DFT results

We ran PBEsol on HSE06 geometries on the Cu–N complex (Cu_i–N_O) in alpha-Al2O3 (charge +3, spin 3/2, about C1 symmetry, nucleus: Al with 5 O at 1.78 to 2.03 Å, 1 N at 1.99 Å and 1 Cu at 2.28 Å, 1.99 Å from the atom with the most spin) and found that its aluminum-27 nuclear quadrupole coupling eQV_zz/h is -5.55 MHz and its Voronoi spin population of the atom is -0.001 electrons.
When Hf on Al's site next to Zr on Al's site in wurtzite AlN in P63mc (charge 0, spin 1, about Cs symmetry, nucleus: Al with 4 N at 1.87 to 1.92 Å, 4.67 Å from the atom with the most spin) is calculated with DD-PBE0 on HSE06 geometries (remark: the ground state is unsure), the aluminum-27 nuclear quadrupole coupling eQV_zz/h is -4.44 MHz and the Voronoi spin population of the atom is 0.010 electrons.
We ran DD-PBE0 on HSE06 geometries on Al on Y's site next to Al on Y's site in cubic Y2O3 in Ia-3 (charge -1, spin 1/2, on the Y site with 6 O at a mean 2.28 Å and the Y site with 6 O at a mean 2.28 Å, about C1 symmetry, nucleus: Al with 4 O at 1.82 to 1.86 Å, part of the defect, 3.26 Å from the atom with the most spin) and found that its aluminum-27 nuclear quadrupole coupling eQV_zz/h is 14.1 MHz and its Voronoi spin population of the atom is 0.006 electrons.